First-principles data

Task: estimate the optB88-vdW on rev-vdW-DF2 geometries result for an ordered monolayer of the phosphonic acid C11H25O3P (R-PO(OH)2 → RPO3H* + ½ H2, R = undecyl) on bare W(110) substrate (4.04 molecules/nm², 2 per cell) (remark: this kind of calculation missed its lab check; such changes were mostly too negative; noisy by about 0.05 eV).
Answer: work-function modification Δϕ due to the coating -2.76 eV

Q: What does rev-vdW-DF2 give for the formation of Mo(NH2)Cl3* and HCl* from Mo(HCl)(NH2)Cl3* on the Mo/N-terminated (001) facet of β-phase Mo2N (remark: this method puts whole depositions too far uphill)?
A: The reaction energy for separately adsorbed reactants and products is -0.06 eV.

Task: estimate the r2SCAN result for polar orthorhombic (Pca21) HfO2 with 75% Zr on the cation sites, the dopants filling adjacent cation planes in turn, normal to the b axis (Zr24Hf8O64 supercell, cell shape and volume relaxed to zero stress).
Answer: cell parameter a 5.276 Å, cell length b 5.062 Å and cell parameter c 5.087 Å

Task: estimate the RPBE + transition-state theory with a kT/h prefactor result for a regular Si-Si bond near the interface of nitrided SiO2 on Si(001) (1.2 Å into the Si from interface 1, total charge 0, reaction: Si-Si + HF → Si-F + H-Si) (remark: one path at one site in one model; not checked against measurements).
Answer: log10 of the ZPE-corrected forward rate constant in s⁻¹ at 125 °C -3.9, log10 of the ZPE-corrected forward rate constant in s⁻¹ at 400 °C 3.2, log10 of the backward rate constant in s⁻¹, including ZPE correction, at 125 °C -5.5 and log10 of the backward rate constant in s⁻¹, including ZPE correction, at 400 °C 2.3

Q: What does TASK give for an O vacancy with added H near the interface of amorphous Al2O3 on amorphous InGa3Zn2O8 (0.8 Å into the amorphous InGa3Zn2O8 from interface 2) (remark: one site in one model; one charge is only metastable; the passivant doesn't stay bonded at the defect; includes a wider rearrangement of the stack; the same calculation in HSE06 missed its lab check)?
A: The Fermi level above the amorphous InGa3Zn2O8 VBM at which charge states +3 and +2 have equal formation energy is 4.18 eV.

Q: What does optB88-vdW//rev-vdW-DF2 give for the reaction Al(CH3)3* → Al(CH3)2* + CH3* on Al-terminated θ-CuAl2(001) precovered with 2.2 hfac per nm² (1.83 nm² cell, hfac: hexafluoroacetylacetonate) (remark: the same calculation in rev-vdW-DF2 missed its lab check on clean surfaces' barriers; the surface itself rearranges; counts from the reactant's rearranged layer; the search may have missed a lower arrangement of the layer; it binds differently on the clean surface; the clean surface's cell may differ in width)?
A: The coverage-induced shift of the transition-state energy from its clean-surface value, both relative to the gas phase is 0.55 eV.

Task: estimate the r2SCAN result for a Zn atom (bonded to 5 O at 2.03 to 2.12 Å) in amorphous In-Zn-O with In:Zn = 1:5 (pristine structure from quench run 1) (remark: such values missed their lab check; a learned potential made the glass).
Answer: nuclear quadrupole coupling constant C_Q of ⁶⁷Zn 10.2 MHz and asymmetry parameter η of the electric field gradient tensor 0.58

Q: What does HSE06-D3(BJ)//r²SCAN+rVV10 give for the reaction ZrI3* + F* → Zr vacancy + ZrFI3(g) at a top Zr atom (originally bonded to 6 F) on β-ZrF4(100) surface (in-plane supercell area: 1.54 nm2) (remark: not checked against measurements)?
A: The desorption energy of the volatile etch product is 2.17 eV.

Task: estimate the r²SCAN+rVV10 result for acetic acid adsorbed on chlorinated rutile TiO2(110), with 2.6 terminal Cl and 2.6 bridging Cl per nm² (coverage 0.87 per nm², intact).
Answer: shortest O(adsorbate)-Ti(surface) bond length 2.19 Å, min. d(H···Cl), H-bond with the adsorbed molecule's O-H as the donor 2.09 Å, largest O-H bond length change, adsorbed minus free molecule 0.032 Å, largest C-O bond length change, adsorbed minus free molecule 0.019 Å and largest change in C–C bond distance upon adsorption -0.014 Å

Q: What does r2SCAN give for a Zn atom (neighbours O at 1.86, 1.87 and 2.04 Å; nearest metal Zn at 3.18 Å; 3.69 Å from the defect) at interstitial H (charge +1; as a hydroxyl; nearest metals Zn at 2.4 Å, Zn at 2.4 Å, In at 2.7 Å, In at 2.7 Å and In at 2.7 Å) in underdense amorphous InGaZnO4 of density 5.24 g/cm³ (remark: such values missed their lab check; a learned potential made the glass)?
A: The nuclear quadrupole coupling constant C_Q of ⁶⁷Zn is 48.3 MHz and the asymmetry parameter η of the electric field gradient tensor is 0.65.

Q: What does ωB97X-D3(BJ) give for the transition state of the gas-phase silylation InCp + SiH4 → In(SiH3) + CpH (singlet path)?
A: The forming H–C bond length is 1.42 Å and the Mayer bond order of the developing hydrogen–carbon bond is 0.39.

Q: What does B2GP-PLYP-D3(BJ)//ωB97X-D3(BJ) give for the gas-phase dissociative electron attachment e⁻ + ZnMe(NCO) → ZnMe⁻ + NCO (remark: not checked against measurements)?
A: The thermochemical threshold at 0 K is 3.95 eV.

Q: What does r2SCAN give for an O atom (bonded to 2 In and 2 Zn at 1.91 to 2.36 Å) in amorphous In-Ga-Zn oxide (In:Ga:Zn = 2:1:3) (defect-free, quenched sample 1) (remark: such values missed their lab check; a learned potential made the glass; the sign means little, as η is near 1)?
A: The ¹⁷O C_Q is -1.95 MHz and the asymmetry parameter η of the electric field gradient tensor is 0.90.

Task: estimate the r²SCAN-D4/SMD//B3LYP-D4 result for the breaking of the Si-O bond by H2O attack on Si(CH3)(OH)2-OSi(OH)3 (a molecular model of low-k organosilicate) in aqueous media (model with 3 extra explicit waters, reacting associatively in pure water) (remark: this method missed its lab check).
Answer: G(reactant complex) − G(separated reactants) at 25 °C -4.0 kJ/mol, free energy of the adduct intermediate relative to the isolated reactants at 25 °C 89.5 kJ/mol and ΔGPC relative to isolated reactants (T = 25 °C) 12.9 kJ/mol

Q: What does PBEsol on rescaled r²SCAN geometries give for a self-supporting film (orientation (0001), thickness 2.41 nm) of tungsten carbide (P-6m2) (17 atomic layers, symmetric W termination) (remark: not checked against measurements)?
A: The excess energy with respect to bulk at 0 K with metallic tungsten as the reference for surplus atoms is 0.194 eV per atom and the nominal-area surface energy γ (0 K, excess atoms at the chemical potential of bulk W metal) is 3.63 J/m².

Task: estimate the ωB97X-D3(BJ) result for gaseous Si(iBu)Cl2⁺ (singlet, cation of: dichloro(isobutyl)silicon).
Answer: center–ligand internuclear distance R(Si–C) 1.825 Å, center–ligand internuclear distance R(Si–Cl) 1.964 Å, θ_min(C–Si–Cl) 121 deg, widest C–Si–Cl angle 123 deg and ∠Cl–Si–Cl 116 deg